First-principles data

| Crystal | Space group | System | Theory | Remark | Result |
|---|---|---|---|---|---|
| ordered Cs0.5Rb0.5CdP | P4mm | ε_biax = +1.6% in the (001) plane | rev-vdW-DF2 | - | volume 29.6 A^3/atom |
| NiZrO3 | R-3 | +1.5% biaxial strain in the (10-10) plane | PBEsol+SOC | - | net magnetic moment μ 0.40 μB per atom |
| AgInTi5Zr | Pmm2 | - | GGA-PBEsol | - | volume 17.5 A^3/atom |
| Ru2TiY | P4/mmm | - | PET-OMat-S (machine-learned potential) | - | elastic stiffness c44 44.08 GPa; Poisson's ratio (Voigt–Reuss–Hill average) 0.329; polycrystalline longitudinal elastic wave velocity vl 5.156 km/s; shear sound speed (polycrystalline) 2.604 km/s; θD from the mean sound velocity 337.7 K |
| ordered Sr0.5Ca0.5In2O4 | F-43m | - | MACE-MPA-0 (machine-learned potential) | - | formation energy per atom -2.13 eV atom⁻¹ |
| 1T-ZrTe2 | P-3m1 | +1% uniaxial strain along [11-20] | rVV10 | - | wavenumber of the lowest-lying optical phonon at the Brillouin zone centre (negative if imaginary) 96.60 cm-1 |
| Cu2LuMg | Fm-3m | - | WC | - | volume 16.5 A^3/atom |
| SnGeSe4 | C2 | - | HSE06 hybrid DFT | - | calculated energy gap 2.17 eV |
| strontium metatantalate (SrTa2O6) | P-31m | - | GGA-PBEsol | - | mean clamped-ion dielectric constant 4.077; isotropically averaged refractive index n(λ → ∞) 2.019; optical anisotropy Δn (ne − no) -0.332 |
| MnPd5 | P-62m | shear strain of +4.5% between the [1-100] and [11-20] directions | HISS | not the ground state | density of states N(E) averaged over approximately EF ± 0.2 eV 0.406 states/eV per atom; spin polarization ratio near the Fermi energy -53.38 %; largest local magnetic moment (spin contribution) 4.559 μB; E_strain 4.496 meV per atom; shear stress 2.167 GPa |
| AlLi2S3SeY | Pm | - | r2SCAN meta-GGA | - | average of the 6 shortest interatomic distances from the Al site 2.534 Å |
| F2IK | P63/mmc | - | WC | - | volume 25.7 A^3/atom |
| AlAuZr | P63/mmc | +1.5% [11-20] uniaxial strain | HSEsol | - | calculated energy gap 0.00 eV |
| BaSrGe2O6 | Fm-3m | - | GGA-PBEsol | - | volume 11.5 A^3/atom |
| LaIr2Zn2B | P4/mmm | - | HSE06 hybrid DFT | - | calculated energy gap 0.00 eV |
| Ba2SrCaC4O12 | Pm | - | r2SCAN meta-GGA | - | volume 14.0 A^3/atom |
| MgSe2 | Pnnm | - | DFT-LDA | doubtful: it includes the strain energy of another functional's geometry | formation energy per atom -0.81 eV atom⁻¹ |
| Lu2Cu2S2TeSe | Cm | - | r2SCAN+SOC | - | formation energy per atom -1.35 eV atom⁻¹ |
| Ba2Cu3O5 | Cmmm | - | HISS+SOC | - | calculated energy gap 0.00 eV |
| Au2BaO4 | I41/a | +1.2% [001] uniaxial strain | r2SCAN meta-GGA | - | static dielectric constant 10.2 |
| CGe3Si6Sn2 | C2 | ε_biax = -1.6% in the (001) plane | HISS | - | calculated lowest direct band-gap energy E_dir 0.719 eV; E_strain 6.786 meV per atom; average in-plane stress (σxx + σyy)/2 (tensile > 0) -3.416 GPa |
| In2GaAlAs4 | Cm | on the lattice of In2GaAlSb4 | MVS | - | calculated energy gap 0.33 eV |
| ordered LiSe0.75S0.25 | P3m1 | shear strain of +5.4% between the [0001] and [11-20] directions | GGA-PBEsol | - | E_strain 0.947 meV per atom; shear stress 0.247 GPa |
| Sc2SeS | R3m | - | optB88-vdW | - | formation energy per atom -1.93 eV atom⁻¹ |
| BaPSc | P4/nmm | - | r2SCAN meta-GGA | - | volume 32.3 A^3/atom |
| Sr3La2O5Te | P4/mmm | - | DFT-LDA | - | volume 21.2 A^3/atom |
| BePbTe3Zn | Cc | - | GGA-PBEsol | without LO-TO splitting | highest Γ-point phonon frequency 456 cm-1 |
| AlCd2NaSSe3 | Cm | - | HSE06 hybrid DFT | - | calculated energy gap 2.48 eV |
| AlLu2O6Sc | C2/m | - | HSE06 hybrid DFT | - | average electron effective mass 0.53 m0 |
| InLu3S | Pm-3m | - | r2SCAN meta-GGA | - | volume 24.8 A^3/atom |
| Ge2PbSi | C2/m | +3% [010] uniaxial strain | DFT-LDA | without LO-TO splitting | highest Γ-point phonon frequency 373 cm-1 |
| Na2CsNbO4 | I-42m | -3% biaxial strain in the (001) plane, other dimensions held | vdW-DF3-opt2 | without LO-TO splitting | highest Γ-point phonon frequency 806 cm-1 |